Computed values

Pt2YB (P3212), Al-for-Pt substitution, 1 in every 18 substituted
functional: HSE06
remark: doubtful: it includes the strain energy of another functional's geometry
energy of substitution: 2.5 eV

GaInS2Se (Cm), As-for-S substitution (next to 1 Ga and 2 In), 1 in every 12 substituted
functional: r²SCAN+SOC
remark: doubtful: it includes the strain energy of another functional's geometry
energy of substitution: 1.6 eV

Pt4Pd3Al (C2/m), Ga substituting for Al, 1 in 4
functional: r²SCAN
energy of substitution: 1.0 eV

In2B5N7 (Cm), Ga-for-B substitution (site 4 of 5), 1 in every 15 substituted
functional: TM
remark: doubtful: it includes the strain energy of another functional's geometry
energy of substitution: 1.3 eV

Rb2TeO2F4 (I4/m), Ba-for-Rb substitution, 1 in every 8 substituted
functional: r²SCAN
energy of substitution: -1.4 eV

RhRuCaC2 (I-4m2), Ag-for-Ru substitution, 1 in every 5 substituted
functional: MACE-MPA-0 (machine-learned potential)
energy of substitution: 2.2 eV

beta-Ti3Au (Pm-3n), Ta substituting for Ti, 1 in 24
functional: SOGGA
remark: doubtful: it includes the strain energy of another functional's geometry
energy of substitution: 0.3 eV

TiCu2Rb2Te4 (C222), Sb-for-Te substitution, 1 in every 16 substituted
functional: r²SCAN+rVV10
remark: doubtful: it includes the strain energy of another functional's geometry
energy of substitution: 1.6 eV